Calculations on Ni5AlSeS [Cmcm] with SevenNet-l3i5 (machine-learned potential) (remark: doubtful: it includes the strain energy of another functional's geometry) yield a ΔH_mix relative to Ni5AlSe2 (I4/mmm) and Ni5AlS2 (I4/mmm) of 1.495 meV per atom.
With mBEEF, we obtain for Ni10Al2Se3S [Amm2] (remark: doubtful: it includes the strain energy of another functional's geometry) a ΔH_mix relative to Ni5AlSe2 (I4/mmm) and Ni5AlS2 (I4/mmm) of -1.269 meV per atom.